gas-phase dissociative electron attachment e⁻ + MeOCH2CH2OMe → CH3OCHCH2OCH3 + H⁻, parent molecule: 1,2-dimethoxyethane / r2SCAN-D4//ωB97X-D3(BJ) (remark: not checked against measurements) / thermochemical threshold energy at 0 K 3.07 eV
elementary step AlH(CH3)2Br* + * → Al(CH3)2Br* + H* on Al3Ta(110) with Al termination / rev-vdW-DF2 / Al-H distance in the transition state (breaking bond) 2.15 Å / magnitude of the transition state's imaginary frequency (rigid slab) 67 cm-1 / net Bader charge on the adsorbate in the transition state -1.46 e / zero-point correction to the forward barrier -0.04 eV
amorphous phase of In-Ga-Zn-O with 4:2:3 cation stoichiometry, In atom (neighbours O at 2.15, 2.17 and 2.18 Å; H at 1.96 Å; nearest metal In at 2.99 Å; 1.79 Å from the defect) with the most spin in its sphere at an O vacancy holding one H (charge 0; as H on metal; the missing O was bonded to 2 In and 1 Zn; nearest metals In at 1.8 Å, Zn at 2.0 Å, In at 2.2 Å, In at 3.5 Å and Ga at 3.5 Å) / LAK on r2SCAN geometries (remark: not checked against measurements; a learned potential made the glass; it may ionize in a larger cell; the isotropic part lacks core polarization; this form is never the stable one in HSE06) / isotropic ¹¹⁵In hyperfine coupling 2523 MHz / principal ¹¹⁵In hyperfine value (smallest in size) 2439 MHz / principal ¹¹⁵In hyperfine value (middle in size) 2454 MHz / principal ¹¹⁵In hyperfine value (largest in size) 2677 MHz
monoclinic hafnium oxide, (Lu(Hf)–Si(Hf)) defect complex, defect charge -1, C1 point symmetry / HSE06 at r2SCAN's lattice / mean distance from Si to 3 O neighbours (for the defect's Si) 1.659 Å